Computed values

Calculations on loss of a C atom from CHCCHC* to the Rh(100) surface, leaving CHCCH* + C* with r2SCAN+rVV10//rev-vdW-DF2 (remark: the same calculation in rev-vdW-DF2 missed its lab check) yield a forward activation barrier from the adsorbed reactant of 0.79 eV.